{"formula": "orthorhombic Ta2Rh5Ge", "sg": "Pbam", "xc": "DFT (r2SCAN)", "quadrupole coupling size (Ge) [MHz]": 32.2, "highest NQR line (Ge) [MHz]": 5.25}